Relaxed structures from a DFT study of interstitial O near the interface of HfSiO4 on Si(001)

They can include metastable forms and reference structures, such as a clean host or a free molecule. Learned potentials proposed many of the starting structures, and made any amorphous part.

A periodic cell (H4Hf19O89Si123), relaxed in r2SCAN:
235
Lattice="10.8885 0 0 0 10.8885 0 -1.2979 0.0441 32.6726" pbc="T T T"
O 9.24 1.424 0.139
O 1.195 3.941 0.083
O 3.586 6.798 0.067
Si 4.825 5.759 0.426
Si 5.631 10.233 0.438
Si 0.24 5.223 0.476
Si 8.093 2.49 0.629
Si 7.438 8.641 0.621
Si 10.346 0.34 0.68
Si 2.278 2.888 0.748
Si 2.553 7.912 0.729
Si 9.316 4.173 1.731
Si 6.477 1.228 1.765
Si 6.45 6.865 1.785
Si 3.846 9.522 1.848
Si 3.846 4.146 1.904
Si 9.191 9.565 1.881
Si 1.041 1.405 2.034
Si 1.105 6.723 2.072
Si 5.191 2.68 3.149
Si 7.884 5.484 3.087
Si 10.559 8.173 3.225
Si 2.467 10.88 3.222
Si 7.856 0.019 3.278
Si 10.578 2.838 3.282
Si 5.127 8.145 3.276
Si 2.51 5.425 3.389
Si 6.561 4.083 4.498
Si 3.804 1.381 4.572
Si 9.224 1.421 4.599
Si 9.189 6.815 4.563
Si 1.082 9.525 4.569
Si 6.5 9.528 4.618
Si 1.078 4.096 4.68
Si 3.825 6.826 4.697
Si 10.614 0.032 5.916
Si 5.218 5.427 5.943
Si 5.145 0.022 5.955
Si 2.442 2.707 5.979
Si 7.878 2.768 5.952
Si 10.575 5.487 5.956
Si 2.425 8.197 5.985
Si 7.863 8.166 5.964
Si 1.074 1.356 7.337
Si 6.516 1.392 7.297
Si 3.82 4.093 7.296
Si 9.239 4.115 7.331
Si 1.052 6.836 7.317
Si 6.53 6.799 7.347
Si 3.789 9.56 7.341
Si 9.25 9.552 7.278
Si 7.882 0.017 8.636
Si 2.442 5.467 8.636
Si 2.432 0.017 8.716
Si -0.286 2.741 8.682
Si 5.17 2.748 8.665
Si 7.892 5.458 8.719
Si -0.293 8.204 8.665
Si 5.152 8.179 8.688
Si 3.823 1.402 10.031
Si 9.213 1.373 10.022
Si 1.104 4.115 10.018
Si 3.769 6.818 10.039
Si 9.253 6.853 10.045
Si 6.541 9.551 10.03
Si 6.508 4.094 10.062
Si 1.061 9.529 10.056
Si 5.184 0.039 11.381
Si 7.848 2.704 11.415
Si 2.492 2.785 11.383
Si -0.252 5.491 11.369
Si 5.14 5.474 11.403
Si 2.419 8.169 11.426
Si 7.886 8.194 11.419
Si -0.32 10.899 11.373
Si 1.099 1.386 12.627
Si 9.245 4.119 12.659
Si 3.828 9.562 12.714
Si 6.487 1.36 12.843
Si 3.829 4.127 12.824
Si 1.068 6.809 12.822
Si 6.493 6.835 12.761
Si 9.23 9.565 12.797
Si -0.233 2.762 13.93
Si 2.438 0.049 13.999
Si 7.855 5.407 14.04
Si 5.165 8.251 14.135
Si 5.154 2.754 14.238
Si 2.468 5.482 14.202
Si -0.321 8.181 14.16
Si 7.849 10.873 14.208
Si 9.314 1.458 15.3
Si 1.052 4.047 15.416
Si 9.09 6.832 15.43
Si 1.148 9.574 15.398
Si 3.663 1.391 15.499
Si 3.855 6.88 15.548
Si 6.604 4.084 15.575
Si 6.518 9.504 15.675
Si -0.129 0.203 16.609
Si -0.495 5.318 16.587
Si 5.626 5.888 16.71
Si 8.36 2.984 16.799
Si 2.734 8.539 16.817
Si 4.894 10.8 16.811
Si 2.009 2.457 16.884
Si 7.321 7.558 16.878
O 9.364 4.22 17.252
O 0.902 1.282 17.37
O 3.845 9.654 17.52
H 9.987 10.345 17.633
O 0.325 6.196 17.681
O 5.358 0.831 18.092
O 8.204 2.072 18.114
H 5.255 5.536 18.102
O 2.066 8.229 18.282
O 2.367 3.005 18.365
O 7.628 7.561 18.492
Hf 0.576 7.197 19.314
O 3.145 0.67 19.607
Si 4.779 1.023 19.585
O 9.908 8.594 19.78
O -0.328 0.489 19.855
Hf 3.187 9.444 19.877
Hf 8.827 1.761 19.972
Hf 1.518 2.129 19.985
O 9.803 5.914 20.005
O -0.128 3.284 20.145
O 4.152 7.764 20.073
O 5.09 2.477 20.189
O 4.314 5.079 20.204
O 7.493 0.426 20.3
O 1.937 6.3 20.347
O 1.263 9.257 20.334
Hf 8.235 7.318 20.355
O 8.308 3.677 20.467
Si -0.237 9.877 20.515
O 5.191 10.558 20.454
Si 9.709 4.418 20.719
Si 3.519 6.401 20.722
Si 4.252 3.656 20.972
O 2.715 3.196 21.083
O 7.608 9.025 21.258
Si 6.61 10.379 21.42
O 7.02 6.29 21.654
O 1.405 0.988 21.898
O 3.162 9.772 22.048
O 9.301 1.711 22.138
O -0.622 9.945 22.081
O 9.967 4.754 22.291
O 3.669 6.586 22.304
O 9.285 7.386 22.344
O 4.957 3.92 22.435
O 5.733 9.256 22.581
Si 2.692 0.324 22.711
O 6.904 0.557 22.654
O 3.919 1.328 22.868
Si 7.997 1.653 23.156
Si 9.659 6.057 23.213
Hf 7.353 8.051 23.182
Hf -0.167 0.425 23.334
Hf 6.494 5.137 23.341
Hf 4.119 8.225 23.314
O 7.159 3.015 23.463
O 5.743 7.007 23.917
O 8.244 5.887 24.03
O 2.109 7.98 24.035
O 1.881 0.04 24.102
Hf 4.889 2.565 24.08
O 0.043 6.226 24.163
O 8.904 0.993 24.372
O 7.862 9.153 24.665
Si 1.344 6.811 24.897
O 5.747 1.105 25.043
O -0.211 10.043 24.957
O 3.282 3.077 25.151
O 5.679 4.431 25.18
O 2.429 5.623 25.176
O 4.005 9.238 25.164
Hf 1.776 9.442 25.726
Hf 8.887 10.313 25.823
Si 2.708 4.287 26.023
O 0.982 7.697 26.2
Si 5.932 1.026 26.622
O 1.174 3.767 26.574
Si 4.543 9.241 26.7
O 0.356 4.973 26.872
O 7.472 0.638 26.975
O -1.044 1.168 26.975
O 5.657 8.119 27.048
Hf 5.729 4.397 27.218
O 1.242 10.656 27.202
O 5.086 10.677 27.178
O 5.636 2.462 27.257
O 3.559 4.553 27.389
O 8.994 9.139 27.412
O 3.159 9.066 27.507
Si 0.229 0.768 27.834
O 7.629 4.694 27.765
O 1.114 2.012 28.447
O 5.175 6.102 28.612
Si 5.802 7.605 28.607
Hf 8.431 1.065 28.719
Hf 0.565 4.131 28.651
O 9.581 3.213 28.915
Si 8.483 8.854 28.913
Si 8.638 4.591 29.028
O 7.386 7.644 28.99
O 3.507 0.817 29.068
O -0.957 5.622 29.123
O -0.565 0.25 29.185
O 5.254 3.781 29.524
O 7.855 10.23 29.485
Si 2.304 1.691 29.612
O 1.599 5.684 29.613
O 4.908 8.52 29.573
Hf 3.661 5.003 29.699
Hf 3.364 9.751 29.657
O 7.174 2.05 29.791
O -1.078 8.479 29.833
O 2.463 3.295 29.892
O 1.63 8.767 29.931
Si 6.533 3.371 30.432
O 7.706 4.526 30.362
Hf 0.167 6.985 30.415
O 1.569 0.679 30.659
Hf 0.216 10.086 30.761
O 3.971 5.374 31.578
O 3.864 10.24 31.556
O -0.969 6.109 31.755
H 6.566 8.283 31.925
O 6.083 3.16 31.962
O -1.06 10.778 32.035
O 0.407 8.416 32.07
H 1.69 2.243 32.326

A periodic cell (H4Hf19O89Si123), relaxed in r2SCAN:
235
Lattice="10.8885 0 0 0 10.8885 0 -1.2979 0.0441 32.6726" pbc="T T T"
O 9.238 1.424 0.14
O 1.202 3.961 0.055
O 3.596 6.814 0.096
Si 4.833 5.774 0.45
Si 5.632 10.241 0.438
Si 0.222 5.218 0.5
Si 8.083 2.477 0.64
Si 7.436 8.646 0.623
Si 10.348 0.344 0.681
Si 2.552 7.922 0.742
Si 2.271 2.902 0.752
Si 9.307 4.164 1.742
Si 6.475 1.221 1.784
Si 6.456 6.875 1.802
Si 3.845 4.153 1.911
Si 3.845 9.534 1.851
Si 9.192 9.567 1.882
Si 1.036 1.417 2.037
Si 1.105 6.723 2.082
Si 7.886 5.487 3.097
Si 2.466 0.004 3.224
Si 5.188 2.682 3.155
Si 10.558 8.175 3.229
Si 7.859 0.015 3.288
Si 10.573 2.838 3.294
Si 5.126 8.155 3.282
Si 2.512 5.428 3.398
Si 6.56 4.085 4.502
Si 3.804 1.385 4.579
Si 9.223 1.419 4.608
Si 9.192 6.816 4.57
Si 1.083 9.53 4.568
Si 6.501 9.528 4.628
Si 1.078 4.098 4.685
Si 3.827 6.831 4.703
Si 10.616 0.032 5.921
Si 5.219 5.429 5.946
Si 5.146 0.024 5.96
Si 2.442 2.709 5.984
Si 7.877 2.769 5.956
Si 10.577 5.489 5.961
Si 2.425 8.201 5.986
Si 7.864 8.165 5.97
Si 1.075 1.356 7.34
Si 6.517 1.393 7.301
Si 3.821 4.094 7.299
Si 9.24 4.115 7.334
Si 1.055 6.838 7.319
Si 3.79 9.561 7.343
Si 9.252 9.551 7.281
Si 6.532 6.797 7.352
Si 7.884 0.017 8.637
Si 2.444 5.468 8.637
Si 2.434 0.017 8.717
Si -0.284 2.741 8.684
Si 5.172 2.748 8.667
Si 7.895 5.457 8.721
Si -0.291 8.204 8.666
Si 5.154 8.178 8.689
Si 3.826 1.4 10.031
Si 9.216 1.371 10.022
Si 1.107 4.114 10.018
Si 3.773 6.816 10.039
Si 9.257 6.851 10.045
Si 6.544 9.549 10.029
Si 6.511 4.091 10.063
Si 1.065 9.527 10.056
Si 5.188 0.037 11.38
Si 7.851 2.701 11.415
Si 2.495 2.782 11.381
Si -0.249 5.488 11.368
Si 5.143 5.471 11.401
Si 2.422 8.166 11.425
Si 7.89 8.192 11.416
Si -0.316 10.897 11.372
Si 1.102 1.383 12.625
Si 9.25 4.116 12.658
Si 3.832 9.558 12.71
Si 6.492 1.357 12.841
Si 3.833 4.122 12.821
Si 1.072 6.806 12.82
Si 6.499 6.83 12.757
Si 9.235 9.561 12.794
Si -0.228 2.759 13.928
Si 2.441 0.044 13.994
Si 7.861 5.404 14.038
Si 5.172 8.244 14.127
Si 5.158 2.749 14.233
Si 2.473 5.476 14.197
Si -0.318 8.177 14.157
Si 7.855 10.869 14.204
Si 9.321 1.452 15.296
Si 1.058 4.043 15.414
Si 9.096 6.827 15.428
Si 1.153 9.568 15.394
Si 3.669 1.383 15.491
Si 3.864 6.87 15.538
Si 6.609 4.079 15.569
Si 6.526 9.493 15.666
Si -0.122 0.198 16.607
Si -0.488 5.314 16.587
Si 5.633 5.882 16.706
Si 8.364 2.979 16.792
Si 2.74 8.524 16.803
Si 4.901 10.786 16.796
Si 2.019 2.45 16.876
Si 7.328 7.553 16.877
O 9.368 4.215 17.246
O 0.909 1.279 17.367
O 3.851 9.64 17.503
H 9.995 10.34 17.63
O 0.328 6.191 17.682
O 5.373 0.811 18.076
O 8.209 2.066 18.104
H 5.262 5.529 18.097
O 2.082 8.204 18.268
O 2.385 2.997 18.354
O 7.635 7.56 18.49
Hf 0.583 7.194 19.316
O 3.16 0.653 19.589
Si 4.792 1.007 19.568
O -0.317 0.484 19.847
O 9.913 8.59 19.784
Hf 3.202 9.423 19.85
Hf 8.841 1.756 19.958
Hf 1.535 2.119 19.972
O 9.812 5.911 20.005
O 5.105 2.47 20.148
O -0.107 3.283 20.139
O 4.171 7.747 20.051
O 4.318 5.07 20.176
O 7.51 0.421 20.292
O 1.271 9.252 20.299
O 1.946 6.305 20.355
Hf 8.238 7.314 20.356
O 5.21 10.542 20.435
O 8.327 3.669 20.463
Si -0.224 9.873 20.509
Si 9.726 4.413 20.717
Si 3.536 6.392 20.71
Si 4.271 3.645 20.941
O 2.735 3.182 21.068
O 7.623 9.026 21.263
Si 6.621 10.376 21.412
O 7.014 6.303 21.646
O 1.441 0.974 21.877
O 3.162 9.718 22.013
O 9.338 1.703 22.119
O -0.583 9.943 22.082
O 9.984 4.751 22.29
O 3.707 6.571 22.292
O 9.291 7.38 22.343
O 4.991 3.9 22.393
O 6.92 0.571 22.638
O 5.743 9.262 22.584
Si 2.731 0.288 22.667
O 4.018 1.224 22.741
Si 8.036 1.65 23.135
Si 9.65 6.048 23.212
Hf 7.363 8.05 23.184
Hf -0.125 0.434 23.326
Hf 6.466 5.139 23.337
Hf 4.128 8.217 23.306
O 7.189 3.004 23.434
O 5.749 7.013 23.926
Hf 4.989 2.445 23.976
O 8.231 5.875 24.015
O 2.115 7.968 24.024
O 1.929 10.911 24.069
O 0.011 6.229 24.194
O 8.936 1 24.356
O 7.899 9.159 24.655
Si 1.323 6.836 24.892
O 5.843 1.04 25.035
O 3.411 2.799 24.994
O -0.184 10.075 24.964
O 5.695 4.404 25.153
O 4.006 9.225 25.163
O 2.353 5.619 25.258
O 2.172 2.948 25.662
Hf 1.781 9.467 25.724
Hf 8.898 10.339 25.82
O 0.961 7.727 26.192
Si 2.292 4.453 26.368
Si 5.941 1.006 26.62
Si 4.54 9.226 26.7
O 7.481 0.644 27.001
O -1.045 1.201 26.968
O 5.634 8.086 27.052
O 5.6 2.439 27.242
Hf 5.657 4.367 27.164
O 0.887 4.527 27.168
O 1.261 10.702 27.192
O 5.097 10.656 27.184
O 3.518 4.551 27.438
O 8.985 9.157 27.407
O 3.151 9.076 27.507
Si 0.235 0.809 27.815
O 7.565 4.659 27.769
O 1.112 2.063 28.441
O 5.164 6.091 28.646
Si 5.793 7.595 28.617
Hf 8.425 1.09 28.736
Si 8.473 8.872 28.907
O 9.495 3.172 28.99
Hf 0.513 4.09 28.98
Si 8.557 4.565 29.043
O 7.38 7.656 28.989
O 3.509 0.857 29.075
O -0.551 0.276 29.17
O -1.017 5.578 29.181
O 7.865 10.243 29.502
Si 2.297 1.711 29.618
O 5.16 3.736 29.564
O 4.9 8.522 29.575
Hf 3.656 5.032 29.732
Hf 3.372 9.775 29.653
O 7.105 2.025 29.789
O 1.566 5.713 29.78
O -1.083 8.496 29.823
O 1.638 8.814 29.942
O 2.384 3.315 29.975
Si 6.463 3.338 30.444
O 7.615 4.514 30.37
Hf 0.112 7.006 30.475
O 1.557 0.709 30.662
Hf 0.216 10.108 30.744
O 3.995 5.393 31.607
O 3.871 10.266 31.553
O -1.044 6.129 31.793
H 6.563 8.281 31.928
O 6.043 3.127 31.983
O -1.052 10.786 32.038
O 0.401 8.418 32.076
H 1.685 2.243 32.342

A periodic cell (H4Hf19O89Si123), relaxed in r2SCAN:
235
Lattice="10.8885 0 0 0 10.8885 0 -1.2979 0.0441 32.6726" pbc="T T T"
O 9.238 1.438 0.144
O 1.201 3.965 0.051
O 3.59 6.837 0.09
Si 5.617 10.262 0.438
Si 0.235 5.239 0.467
Si 4.819 5.795 0.469
Si 8.094 2.506 0.635
Si 7.423 8.664 0.619
Si 10.344 0.357 0.689
Si 2.27 2.908 0.744
Si 2.54 7.947 0.726
Si 9.316 4.191 1.733
Si 6.471 1.247 1.768
Si 6.45 6.894 1.807
Si 3.833 4.164 1.914
Si 3.836 9.549 1.852
Si 9.182 9.58 1.88
Si 1.035 1.43 2.038
Si 1.097 6.742 2.063
Si 7.883 5.501 3.093
Si 2.461 0.015 3.227
Si 5.183 2.696 3.153
Si 10.55 8.185 3.223
Si 7.848 0.034 3.279
Si 10.572 2.856 3.288
Si 5.117 8.17 3.284
Si 2.496 5.443 3.391
Si 6.557 4.096 4.498
Si 3.801 1.396 4.579
Si 9.219 1.433 4.6
Si 9.187 6.827 4.569
Si 1.076 9.537 4.566
Si 6.495 9.544 4.625
Si 1.072 4.111 4.686
Si 3.818 6.84 4.698
Si 10.609 0.041 5.916
Si 5.213 5.438 5.942
Si 5.14 0.034 5.962
Si 2.437 2.719 5.983
Si 7.873 2.777 5.953
Si 10.57 5.498 5.963
Si 2.418 8.208 5.985
Si 7.858 8.176 5.966
Si 1.071 1.362 7.337
Si 6.515 1.4 7.301
Si 3.819 4.101 7.299
Si 9.235 4.12 7.334
Si 1.051 6.844 7.32
Si 6.527 6.805 7.348
Si 3.785 9.566 7.343
Si 9.248 9.559 7.28
Si 7.88 0.021 8.638
Si 2.439 5.471 8.637
Si 2.429 0.021 8.716
Si -0.289 2.744 8.683
Si 5.169 2.753 8.667
Si 7.888 5.461 8.72
Si -0.295 8.209 8.666
Si 5.149 8.182 8.689
Si 3.824 1.401 10.03
Si 9.213 1.372 10.024
Si 1.104 4.115 10.018
Si 3.769 6.817 10.04
Si 9.253 6.853 10.044
Si 6.541 9.55 10.029
Si 6.508 4.093 10.065
Si 1.062 9.528 10.057
Si 5.184 0.036 11.38
Si 7.848 2.7 11.417
Si 2.492 2.78 11.38
Si -0.254 5.488 11.368
Si 5.138 5.469 11.403
Si 2.418 8.165 11.428
Si 7.886 8.19 11.417
Si -0.32 10.894 11.375
Si 1.104 1.377 12.626
Si 9.248 4.114 12.659
Si 3.832 9.553 12.713
Si 6.489 1.351 12.844
Si 3.829 4.117 12.822
Si 1.068 6.803 12.822
Si 6.497 6.826 12.758
Si 9.232 9.555 12.797
Si -0.228 2.754 13.925
Si 2.441 0.037 13.998
Si 7.855 5.398 14.04
Si 5.172 8.239 14.132
Si 5.154 2.742 14.236
Si 2.468 5.469 14.198
Si -0.324 8.17 14.164
Si 7.851 10.859 14.208
Si 9.322 1.444 15.29
Si 1.057 4.032 15.417
Si 9.089 6.816 15.434
Si 1.152 9.56 15.397
Si 3.673 1.37 15.499
Si 3.862 6.861 15.536
Si 6.606 4.069 15.572
Si 6.528 9.481 15.677
Si -0.124 0.192 16.606
Si -0.496 5.296 16.586
Si 5.626 5.869 16.71
Si 8.36 2.96 16.79
Si 2.738 8.51 16.806
Si 4.904 10.771 16.81
Si 2.023 2.438 16.878
Si 7.325 7.535 16.894
O 9.363 4.195 17.248
O 0.906 1.272 17.374
O 3.851 9.622 17.506
H 9.984 10.333 17.621
O 0.319 6.177 17.677
O 5.378 0.782 18.098
O 8.205 2.029 18.092
H 5.245 5.511 18.097
O 2.079 8.184 18.268
O 2.396 2.975 18.357
O 7.631 7.527 18.507
Hf 0.58 7.164 19.318
O 3.167 0.621 19.599
Si 4.8 0.976 19.593
O -0.307 0.445 19.829
O 9.904 8.557 19.788
Hf 8.849 1.716 19.946
Hf 3.202 9.39 19.858
Hf 1.528 2.083 19.96
O 9.815 5.883 20.015
O 4.174 7.713 20.05
O -0.095 3.261 20.142
O 5.11 2.442 20.171
O 4.342 5.039 20.216
O 7.525 0.386 20.318
O 1.954 6.255 20.325
O 1.269 9.207 20.305
O 8.337 3.631 20.436
Hf 8.234 7.279 20.378
Si -0.225 9.839 20.507
O 5.222 10.525 20.472
Si 9.726 4.381 20.721
Si 3.533 6.363 20.715
Si 4.261 3.605 20.953
O 2.724 3.152 21.068
O 7.594 8.98 21.287
Si 6.63 10.366 21.461
O 7.036 6.212 21.672
O 1.427 0.926 21.854
O 3.171 9.687 22.003
O 9.37 1.665 22.086
O -0.593 9.914 22.077
O 9.96 4.723 22.299
O 3.66 6.56 22.296
O 9.287 7.35 22.356
O 4.928 3.846 22.451
O 5.742 9.253 22.632
Si 2.712 0.243 22.651
O 6.947 0.575 22.673
O 3.95 1.24 22.752
Si 8.061 1.685 23.106
Si 9.646 6.02 23.226
Hf 7.344 7.989 23.208
Hf -0.13 0.423 23.3
Hf 6.54 5.007 23.347
Hf 4.141 8.179 23.325
O 7.403 3.134 23.363
O 5.735 6.961 23.924
O 2.091 7.981 24.01
Hf 4.378 2.666 24.075
O 8.238 5.888 24.065
O 1.918 10.858 24.055
O 0.026 6.189 24.192
O 8.951 1.021 24.335
O 2.362 2.902 24.298
O 7.87 9.145 24.653
Si 1.323 6.838 24.87
O 5.469 1.345 25.025
O -0.202 10.062 24.951
O 5.522 4.354 25.148
O 2.406 5.653 25.223
O 3.977 9.208 25.17
O 2.914 3.062 25.678
Hf 1.756 9.459 25.716
Hf 8.873 10.355 25.768
O 0.969 7.701 26.193
Si 2.417 4.524 26.354
Si 5.857 1.119 26.551
Si 4.528 9.267 26.696
O 7.425 0.744 26.831
O -1.065 1.214 26.938
O 0.967 4.423 27.043
O 5.622 8.132 27.069
O 5.097 10.711 27.109
Hf 5.671 4.419 27.19
O 1.209 10.682 27.198
O 5.6 2.502 27.327
O 8.97 9.214 27.391
O 3.543 4.666 27.508
O 3.149 9.127 27.522
O 7.584 4.724 27.722
Si 0.198 0.812 27.81
O 1.108 2.062 28.4
Hf 8.371 1.123 28.629
Si 5.783 7.649 28.635
O 5.181 6.139 28.686
O 9.519 3.226 28.904
Hf 0.54 4.115 28.889
Si 8.452 8.922 28.885
Si 8.59 4.618 28.988
O 7.373 7.701 28.99
O 3.514 0.873 29.051
O -0.979 5.628 29.098
O -0.614 0.331 29.167
O 7.804 10.299 29.428
Si 2.292 1.724 29.579
O 5.192 3.792 29.57
O 4.887 8.576 29.59
O 1.578 5.735 29.717
Hf 3.336 9.801 29.657
O 7.147 2.085 29.765
Hf 3.668 5.065 29.752
O -1.113 8.544 29.815
O 2.38 3.33 29.928
O 1.598 8.811 29.919
O 7.66 4.569 30.324
Si 6.508 3.394 30.429
Hf 0.131 7.047 30.423
O 1.551 0.702 30.606
Hf 0.175 10.131 30.724
O 3.985 5.4 31.632
O 3.836 10.289 31.558
O -0.996 6.129 31.744
H 6.551 8.295 31.926
O 6.093 3.179 31.967
O -1.056 10.801 32.044
O 0.394 8.444 32.057
H 1.682 2.248 32.33

A periodic cell (H4Hf19O89Si123, charge -1, net moment 1 μB), relaxed in r2SCAN:
235
Lattice="10.8885 0 0 0 10.8885 0 -1.2979 0.0441 32.6726" pbc="T T T"
O 1.226 3.952 0.049
O 9.34 1.388 0.1
O 3.684 6.829 0.172
Si 0.274 5.255 0.371
Si 4.859 5.726 0.43
Si 5.596 10.28 0.36
Si 8.188 2.474 0.562
Si 7.423 8.68 0.568
Si 2.276 2.867 0.702
Si 2.571 7.933 0.658
Si 10.418 0.331 0.766
Si 6.519 1.243 1.703
Si 9.369 4.184 1.686
Si 6.487 6.875 1.751
Si 3.841 9.551 1.807
Si 3.848 4.122 1.881
Si 9.162 9.579 1.884
Si 1.111 6.748 2.002
Si 1.053 1.47 2.096
Si 7.92 5.493 3.048
Si 5.223 2.679 3.112
Si 2.488 0.014 3.212
Si 5.135 8.164 3.226
Si 10.563 8.178 3.187
Si 7.843 0.04 3.266
Si 10.585 2.899 3.304
Si 2.502 5.436 3.337
Si 6.58 4.097 4.459
Si 9.213 6.819 4.539
Si 1.088 9.535 4.534
Si 3.838 1.39 4.554
Si 9.229 1.44 4.577
Si 3.833 6.835 4.644
Si 6.497 9.537 4.596
Si 1.098 4.136 4.685
Si 10.621 0.042 5.892
Si 7.883 2.783 5.937
Si 5.228 5.44 5.906
Si 7.875 8.175 5.935
Si 5.156 0.029 5.952
Si 2.467 2.722 5.958
Si 10.588 5.512 5.962
Si 2.434 8.204 5.951
Si 1.089 1.365 7.306
Si 6.53 1.401 7.285
Si 3.84 4.106 7.276
Si 9.249 4.123 7.316
Si 6.541 6.807 7.316
Si 1.07 6.857 7.308
Si 3.794 9.563 7.319
Si 9.261 9.559 7.255
Si 7.895 0.023 8.627
Si 2.457 5.477 8.626
Si 2.439 0.024 8.7
Si -0.272 2.745 8.666
Si 5.181 2.757 8.659
Si 7.898 5.468 8.706
Si -0.283 8.22 8.66
Si 5.162 8.184 8.671
Si 3.83 1.405 10.017
Si 9.229 1.376 10.007
Si 1.119 4.118 10
Si 3.786 6.825 10.026
Si 9.263 6.857 10.031
Si 1.076 9.539 10.049
Si 6.548 9.554 10.013
Si 6.522 4.099 10.054
Si -0.307 0.019 11.375
Si 5.19 0.041 11.377
Si 7.864 2.705 11.411
Si 2.5 2.789 11.384
Si -0.242 5.488 11.361
Si 5.15 5.478 11.402
Si 2.434 8.174 11.425
Si 7.891 8.195 11.414
Si 1.108 1.393 12.632
Si 9.26 4.117 12.657
Si 3.841 9.563 12.716
Si 6.496 1.363 12.832
Si 3.843 4.13 12.822
Si 1.085 6.801 12.808
Si 6.5 6.836 12.76
Si 9.238 9.565 12.783
Si 2.446 0.054 14.011
Si -0.225 2.768 13.963
Si 7.862 5.396 14.049
Si -0.313 8.171 14.143
Si 5.171 2.759 14.245
Si 2.481 5.481 14.214
Si 5.176 8.247 14.152
Si 7.855 10.871 14.201
Si 9.31 1.445 15.305
Si 1.072 4.052 15.441
Si 9.094 6.832 15.409
Si 1.147 9.556 15.375
Si 3.678 1.405 15.495
Si 6.627 4.074 15.598
Si 3.861 6.879 15.564
Si 6.543 9.502 15.675
Si -0.144 0.163 16.601
Si -0.482 5.345 16.616
Si 5.64 5.884 16.726
Si 2.726 8.55 16.831
Si 4.911 10.806 16.812
Si 2.009 2.434 16.926
Si 8.394 2.958 16.863
Si 7.352 7.553 16.911
O 9.383 4.226 17.242
O 0.906 1.242 17.288
O 3.862 9.653 17.439
H 9.996 10.313 17.646
O 0.297 6.283 17.664
O 5.369 0.82 18.097
H 5.267 5.517 18.112
O 8.29 2.035 18.156
O 2.028 8.29 18.27
O 2.349 2.944 18.402
O 7.698 7.553 18.496
Hf 0.578 7.241 19.36
O 3.162 0.636 19.607
Si 4.793 0.998 19.605
O -0.269 0.468 19.911
O 4.178 7.733 19.945
O 9.928 8.612 19.896
O 9.85 5.904 20.013
Hf 3.208 9.432 19.986
Hf 8.879 1.711 20.082
Hf 1.526 2.093 20.113
O 5.099 2.453 20.202
O -0.087 3.276 20.19
O 4.37 5.046 20.188
O 7.524 0.381 20.32
O 1.982 6.272 20.254
O 8.346 3.662 20.437
Hf 8.269 7.3 20.416
O 1.28 9.199 20.404
O 5.217 10.533 20.457
Si 3.562 6.387 20.649
Si 9.731 4.409 20.736
Si -0.203 9.882 20.692
Si 4.283 3.643 20.998
O 2.738 3.221 21.114
O 7.606 8.989 21.29
Si 6.623 10.351 21.459
O 7.078 6.211 21.65
O 1.451 0.994 21.939
O 3.217 9.748 22.033
O 9.297 1.718 22.192
O 3.678 6.611 22.218
O -0.546 10.034 22.227
O 9.968 4.744 22.305
O 9.311 7.364 22.365
O 4.947 3.897 22.474
O 5.731 9.218 22.599
Si 2.705 0.274 22.733
O 6.871 0.564 22.655
O 3.885 1.33 22.893
Si 7.99 1.613 23.205
Si 9.68 6.038 23.245
Hf 7.353 7.99 23.221
Hf 6.572 5.014 23.365
Hf 4.155 8.154 23.357
O 7.28 3.056 23.454
Hf -0.106 0.585 23.636
O 5.743 6.927 23.901
O 2.114 7.958 23.979
O 8.267 5.892 24.066
O 1.95 10.758 24.092
Hf 4.622 2.653 24.188
O 0.069 6.179 24.187
O 8.813 0.875 24.416
O 7.788 9.082 24.698
Si 1.395 6.79 24.861
O 5.652 1.252 25.024
O -0.22 9.962 25.05
O 2.529 5.641 25.093
O 0.422 1.822 25.244
O 5.612 4.394 25.157
O 4.032 9.136 25.196
O 3.079 3.104 25.325
Hf 1.802 9.394 25.723
Hf 8.851 10.186 25.912
Si 2.535 4.398 26.134
O 1.055 7.606 26.211
Si 5.968 1.059 26.58
Si 0.472 1.219 26.728
Si 4.556 9.244 26.73
O 1.047 4.433 26.805
O 7.497 0.65 26.86
O 1.48 10.889 26.95
O 5.117 10.693 27.099
O -1.008 0.771 27.178
Hf 5.65 4.413 27.202
O 5.622 8.11 27.163
O 5.699 2.491 27.269
O 3.549 4.612 27.419
O 8.851 8.859 27.383
O 3.15 9.104 27.52
O 7.519 4.909 27.669
O 1.033 2.139 28.048
Hf 0.515 4.172 28.628
Hf 8.477 1.131 28.731
O 9.481 3.35 28.65
Si 5.67 7.66 28.749
O 3.484 0.921 28.823
O 5.031 6.163 28.754
Si 8.573 4.726 28.878
Si 8.329 8.842 28.9
O -0.993 5.732 28.971
Si 2.166 1.7 29.234
O 7.24 7.649 29.188
O 7.697 10.256 29.283
O 5.193 3.792 29.536
O 1.566 5.752 29.586
O 4.752 8.632 29.637
Hf 3.191 9.894 29.561
O 2.239 3.287 29.725
Hf 3.582 4.998 29.674
O 7.147 2.102 29.771
O 1.455 8.839 29.755
O -0.964 0.72 29.914
O 9.674 8.597 29.859
O 7.682 4.603 30.244
O 1.583 0.601 30.291
Hf 0.138 7.105 30.271
Si 6.533 3.426 30.378
Hf 0.057 10.199 30.682
O 3.758 10.364 31.521
O 3.911 5.288 31.592
O -0.953 6.107 31.65
O 6.179 3.225 31.95
H 6.607 8.31 31.896
O 0.503 8.338 31.954
H 1.635 2.153 32.283
O -0.744 10.571 32.436
